Calculated properties

(10-11) hexagonal delafossite CuScO2 surface, terminated by a half-occupied layer of Sc, with O beneath
functional: r2SCAN meta-GGA
specific surface energy: 1.3 J/m^2

Ba2VS4 (space group P21/m), (010) surface, ending in half a plane of S over Ba2VS2 and 2 S
functional: r²SCAN+rVV10
specific surface energy: 0.5 J/m^2